At the DFT (PBEsol) level, Cr₆GeHg (Pm-3, no. 200) shows a lattice parameter a of 4.640 Å, a ρ of 9.728 g cm⁻³, a mean NN distance of 2.211 Å and an average distance from Hg to its 12 nearest neighbors of 2.649 Å.